[rev-vdW-DF2] trigonal CSeTa2Te [P3m1, No. 156], 2D form, 1 layer: formation enthalpy = -0.62 eV per atom
[PBEsol+SOC] BaThP2O8 [C2/c], neutral P vacancy, 48-atom cell: M_tot per cell = 1 μ_B, max. atomic spin moment m_s = 0.343 μ_B, maximum on-site orbital magnetic moment (absolute value) = 0.001 μ_B
[DFT-PBEsol] tetragonal In3Ti (100) [I4/mmm, No. 139], 4.2 Å film: surface energy = 1.11 J m⁻²
[DFT-HSE06] orthorhombic CuKS [Pnma, No. 62]: formation enthalpy = -0.89 eV per atom